Calculated properties

PBE+D3(BJ) predicts that InBiSe in P3m1 (+1.6% biaxial strain in the (0001) plane, other dimensions held) has a mean density of states in a window of roughly ±0.4 eV centred on E_F of 0.534 states/eV per atom. GGA-PBEsol predicts that WTa₃O₈ in Pmmm has a mean density of states in a window of roughly ±0.4 eV centred on E_F of 0.439 states/eV per atom. GGA-PBEsol predicts that W₃C (tritungsten carbide) in Pnma (ε_biax = -1.6% in the (010) plane) has a mean density of states in a window of roughly ±0.4 eV centred on E_F of 0.444 states/eV per atom, a strain-induced change in total energy of 13.02 meV/atom and an average in-plane stress (tensile positive) of -9.905 GPa. DFT-LDA gives SnSi5C4Ge2 in Cm (+2.25% biaxial strain in the (010) plane) a mean density of states in a window of roughly ±0.4 eV centred on E_F of 0.127 states/eV per atom. MS2 predicts that Sn₂Sb₂Te₅ in P1̄ has a mean density of states in a window of roughly ±0.4 eV centred on E_F of 0.266 states/eV per atom. GGA-PBEsol gives ZnFeCr₄S₈ in F4̄3m (remark: not the ground state; doubtful) a mean density of states in a window of roughly ±0.4 eV centred on E_F of 0.464 states/eV per atom and an electron spin polarization in an energy window around E_F of -21.12 %. DFT-LDA predicts that Pb3Sn2HgS6 in P4mm (at 0.5 GPa) has a mean density of states in a window of roughly ±0.4 eV centred on E_F of 0.198 states/eV per atom. WC predicts that Co₃NiSi₈ in R3̄m (-3% uniaxial deformation along [11̄00]) has a mean density of states in a window of roughly ±0.4 eV centred on E_F of 0.274 states/eV per atom.